DFT results

When Te(tBu)2 adsorbed on bare Cu(111) (molecular adsorption, coverage 0.67 nm⁻²) is calculated with vdW-DF2, the minimum Te-Cu distance between adsorbate Te and surface Cu is 2.86 Å.
We ran r2SCAN+rVV10 on the reaction [C5H7O2]* + Hf(NMe2)4 → NMe2* + [C5H7O2]Hf(NMe2)3* (Hf(NMe2)4 = tetrakis(dimethylamido)hafnium) at a full inhibitor layer of acetylacetone (enol) (bound by Hacac + OH* → C5H7O2* + H2O; 2.8 per nm²) on OH-covered Cu2O(100) (5.6 bridging OH per nm²), a model for native Cu oxide (slab cell with a surface area of 1.43 nm²) (remark: not checked against measurements; a surface atom is drawn up, over an unknown barrier; in the adsorbed product the ligand only bridges to the surface) and found that its adsorbed-product state energy with respect to the isolated reactants is -0.02 eV.
We ran HSE06 on RhBe (#221) (remark: not checked against measurements) and found that its resistivity–mean free path product, constant-λ approximation is 6.23 ×10⁻¹⁶ Ω m².
When the band of the antisymmetric C-H stretch of CH3 bonded to N (the lower in wavenumber of 2 such; one mode per cell) at the reacting site after the step SiMe3(NMe2) → SiMe3* + NMe2* on adsorbate-free (-111) face of monoclinic-phase HfO2 (A_cell = 1.3 nm²) is calculated with PBEsol (remark: the product may have lower forms), the mean length of the bonds involved in the stretch is 1.110 Å.
When a Ba atom occupying a Mg lattice site (BaMg) in normal spinel MgAl2O4 is calculated with HSE06 (remark: a charge may not be stable), the ZPL of the conduction-band-to-defect transition (initial charge state +1) is 6.40 eV, the relaxation energy for electron capture in charge state +1 is 1.12 eV, the average phonon energy ⟨ħω⟩ for electron trapping at a defect of charge +1 is 79 meV, the lower bound on the Huang–Rhys factor S for electron capture in charge state +1 is 14.1, the classical electron capture barrier for charge state +1 is 6.24 eV and the peak emission energy E_em for electron capture at charge +1 (if radiative) is 5.28 eV.
We ran optB86b-vdW on r2SCAN geometries on a Cu atom occupying an Al lattice site (CuAl) in NiAl (#221) (remark: not checked against measurements) and found that its solution energy of Cu relative to bulk Cu and bulk Al is 1.12 eV.
When one Kr atom in PSG with a 1:8 P:Si atomic ratio (modeled as Si32P4O74) (closest guest–host pair Kr···O at 3.00 Å, in one cell's bottleneck centred 2.84 Å from the nearest atom of the glass without the guest) is calculated with r2SCAN on r2SCAN+rVV10 geometries (remark: not checked against measurements; the glass is a bond-switching model; bonds of the glass change; the gas only turns or shifts at the saddle; counted from a lower form of the glass), the energy barrier for permeation from the gas phase to the highest saddle point on the most favourable path through the glass is 1.76 eV and the overall diffusion barrier along the optimal minimum-energy path (MEP) through the glass, referenced to the lowest-energy site is 1.72 eV.
When a Ga atom (bonded to 5 O; 3.12 Å from the defect) at interstitial H (charge -1; as H on metal; nearest metals Zn at 1.6 Å, Zn at 1.7 Å, Zn at 3.0 Å, Ga at 3.1 Å and Zn at 3.2 Å) in amorphous InGaZnO4 is calculated with r²SCAN (remark: such values missed their lab check; a learned potential made the glass; usually not the lowest form at this charge), the C_Q(⁷¹Ga) is -13.9 MHz and the asymmetry η_Q of the quadrupole coupling tensor is 0.70.
When the reaction N-SiH3* + NH3 + NH3 → N-SiH2(NH2)* + H2 + NH3 (co-reactant's ligand exchange; following N-H* + SiH3(NiPr2) → N-SiH3* + HNiPr2; the grafted Si is bonded to one NH of the surface) on β-Si3N4(0001) terminated with 6.0 NH2 and 6.0 NH groups per nm² (lateral cell area of 1.50 nm²) is calculated with ωB97M-V//r2SCAN+rVV10 (remark: r2SCAN+rVV10 missed its lab check on barriers), the activation energy with respect to the adsorbed reactant is 1.33 eV, the transition-state energy relative to the separated reactants is 0.66 eV and the reverse barrier from the adsorbed products is 1.55 eV.
We ran HSE06 on r2SCAN+rVV10 geometries on monoclinic (P21/c) Hf0.5Zr0.5O2 with La on 6.25% of the cation sites and Ta on 6.25% of the cation sites (stress-free, one quasi-random Hf14Zr14La2Ta2O64 cell) (remark: not checked against measurements) and found that its offset of the highest occupied level from that of the polar Pca2_1 phase, aligned at the anions is 0.00 eV and its CBO with respect to the polar Pca21 phase, aligned at the anions is -0.13 eV.
When a Ti atom occupying a Hf lattice site (TiHf) in ordered Hf0.5Zr0.5O2 (#7) (polar orthorhombic phase, Hf and Zr in alternate (001) planes, charge +2, spin 1, about C1 symmetry, nucleus: Ti with 7 O at 1.90 to 2.21 Å, part of the defect, 2.21 Å from the atom with the most spin) is calculated with DD-PBE0 on HSE06 geometries (remark: not checked against measurements; a lower, rearranged state exists), the e²qQ/h of ⁴⁷Ti is 31.8 MHz.
When the reaction Sr-O + H2O → Sr-OH + H-O of one molecule with one Sr-O bond in a-SrTiO3 (one representative site: d(Sr–O) = 2.59 Å, attacked Sr neighbors 7 O, leaving O neighbors 1 Ti + 3 Sr, ∠Sr–O–X = 89°, 97°, 110° from this bond) is calculated with transition-state theory on r2SCAN+rVV10 (remark: not checked against measurements; a learned potential made the glass; other bonds change too; may be several orders of magnitude too high; the search is unsure in glasses with a metal; the attacked bond doesn't fully break; no tunnelling or back reaction), the log10 of the reaction rate constant k in s⁻¹ at 25 °C, starting from the molecular precursor state beside the bond is 11.1 and the log10(r/s⁻¹) for the per-bond rate r at 25 °C and an equilibrium gas pressure of 1 bar is 3.2.